Simulation summary

When In on Si's site next to a vacancy of Si in diamond cubic Si in Fd-3m (charge -1, spin 1, about D3d symmetry, nucleus: Si with 4 Si at 2.35 to 2.36 Å, 3.91 Å from the atom with the most spin, mean of 12 alike) is calculated with PBEsol on HSE06 geometries (remark: rough, as it's sensitive to the k-mesh; the isotropic part lacks core polarization), the isotropic ²⁹Si hyperfine coupling a is -3.17 MHz and the axial ²⁹Si hyperfine coupling b (A∥ = a + 2b) is -1.22 MHz. When the reaction Hf(NO3)4 → HfN4O12* (with its ring open) at a full inhibitor layer of bis(dimethylamino)dimethylsilane (bound by SiMe2(NMe2)2 → SiC6H17N2* + ½ H2; 1.9 per nm²) on bare Ru(0001) (1.57 nm² cell) is calculated with r2SCAN+rVV10 (remark: not checked against measurements; the inhibitors move aside, over an unknown barrier), the transition-state energy (relative to the separated reactants) is -2.55 eV, the activation barrier (from the adsorbed state) is 0.27 eV and the reaction energy (from the separated reactants to the adsorbed products) is -4.00 eV. When an O atom (bonded to 2 Ga and 1 Zn; 3.01 Å from the defect) at an O vacancy holding one H (charge +1; as H on metal; the missing O was bonded to 2 Ga and 1 Zn; nearest metals Ga at 1.7 Å, Ga at 1.9 Å, Zn at 2.3 Å, Ga at 3.6 Å and In at 3.8 Å) in InGaZnO4 (amorphous, low density, 4.75 g/cm³) is calculated with r²SCAN (remark: such values missed their lab check; a learned potential made the glass), the quadrupole coupling C_Q of ¹⁷O is 4.46 MHz and the field-gradient asymmetry η is 0.67. We ran RPBE//rev-vdW-DF2 on the reaction SiH2F* → SiHF* + H* on Si-terminated C49-TiSi2(021) (axes a < c < b) (remark: not checked against measurements) and found that its reaction energy (each species adsorbed separately) is -0.19 eV. We ran transition-state theory on optB88-vdW//r2SCAN+rVV10 on 1,2-ethanedithiol adsorbed on methyl-functionalized amorphous SiO2 (model of SiOCH) with 2.8 Si-CH3/nm² and 1.4 OH/nm² (surface cell area 1.45 nm²) (remark: not checked against measurements; one patch of a glass that a learned potential made; the slab may have a lower form) and found that its Arrhenius activation energy of molecular desorption (250 °C) is 0.87 eV, its log10 of the rate constant of molecular desorption in s⁻¹ (150 °C) is 6.0, its log10 of the rate constant of molecular desorption in s⁻¹ (250 °C) is 8.0, its log10 of the rate constant of molecular desorption in s⁻¹ (350 °C) is 9.3 and its log10 of the rate constant of molecular desorption in s⁻¹ (450 °C) is 10.2. We ran r2SCAN-D4//ωB97X-D3(BJ) on gaseous CH3I (name: iodomethane) and found that its adiabatic ionization energy is 9.30 eV. We ran r2SCAN on r2SCAN+rVV10 geometries on one Ar atom in phosphosilicate glass with one P to eight Si (modelled as Si32P4O74) (at one cell's lowest site, centred 3.26 Å from the nearest atom of the undisturbed glass, closest contact Ar to O 3.27 Å) (remark: not checked against measurements; the glass is a bond-switching model) and found that its solution energy (from the free gas, negative if bound) is -0.08 eV. When Zn-doped wurtzite BeO with Zn on 16.7% of cation sites (unstressed, disorder represented by a single Be40Zn8O48 quasirandom cell) is calculated with GGA-PBEsol (remark: not checked against measurements), the static permittivity perpendicular to c (at fixed strain) is 7.64, the static permittivity along c (at fixed strain) is 8.55, the optical permittivity perpendicular to c is 3.35 and the optical permittivity along c is 3.43.